* Y6CN2 (C2/m): r2SCAN with the coupling to phonons electronic specific heat coefficient γ calculated with r2SCAN 14.50 mJ/(mol K²)
* Cu2 Ge1 Se1 Te2 (Imm2): Meep, on r2SCAN+rVV10 extinction ratio of the wire grid at 365 nm 23.2 dB, TM transmittance of the wire-grid polarizer at 365 nm 68 %
* La4Ni2InB6 (R-3m): PBEsol incompressibility 90 GPa
* Hg1 P2 (P3̄m1): HSE06 calculated min. direct gap 0.53 eV
* BaIn2As2 (P2/m), temperature: 300, bands: hse06, carriers: electrons, doping: 18: AMSET without the carriers' screening of phonons (r2SCAN's bands fitted to HSE06's, with spin-orbit coupling) AMSET electron drift mobility at T = 300 K 519 cm² V⁻¹ s⁻¹, AMSET-calculated n-type mobility at 300 K along the axis with the second-highest mobility 649 cm² V⁻¹ s⁻¹, polar optical phonon (POP) fraction of intrinsic electron scattering at 300 K 98 %, electron POP scattering rate at 300 K (undoped crystal) 26.8 per ps, μe (AMSET, n = 10¹⁸ cm⁻³, T = 300 K) 421 cm² V⁻¹ s⁻¹, AMSET-calculated conductivity σ at ne = 10¹⁸ cm⁻³ and 300 K 67 S/cm
* Ag2 B1 Ga1 S4 (I4̄): r2SCAN's bands fitted to HSE06's (with spin-orbit coupling) E_CBM − E_VBM of the bands used (HSE06+SOC) 2.77 eV
* Si3 Sn1 Zr2 (Pmmn): r2SCAN magnetic moment 0.00 μ_B/atom
* BiMnInO5 (Pbam): r2SCAN+U incompressibility 135 GPa